Simulation summary

crystal & symmetry & case & method & surface energy [J/m²] \\
\hline
NiPd2 & P-3m1 & (01-11) surface & r2SCAN+rVV10 & 1.9 \\
cubic PbTiO3 & Pm-3m & (310) surface & r²SCAN & 0.9 \\